DFT results

We ran HSE06 on a Tc-on-Ti substitution in rutile (titanium dioxide) (charge +2, spin 1/2, about C2 symmetry, nucleus: O with 3 Ti at 1.90 to 2.04 Å, 3.57 Å from the atom with the most spin, mean of 2 alike) and found that its principal ¹⁷O hyperfine value (smallest in size) is 0.46 MHz, its principal ¹⁷O hyperfine value (middle in size) is 0.60 MHz, its principal ¹⁷O hyperfine value (largest in size) is -1.22 MHz and its core-polarization part of the isotropic ¹⁷O hyperfine coupling is 0.28 MHz.

When Y on Ge's site in α-quartz GeO2 (P3121) (charge 0, spin 1/2, about C1 symmetry, nucleus: Ge with 4 O at 1.73 to 1.81 Å, 1.81 Å from the atom with the most spin) is calculated with PBEsol on HSE06 geometries (remark: a lower, rearranged state exists; the isotropic part lacks core polarization), the isotropic ⁷³Ge hyperfine coupling a is 18.4 MHz and the axial ⁷³Ge hyperfine coupling b (A∥ = a + 2b) is 0.30 MHz.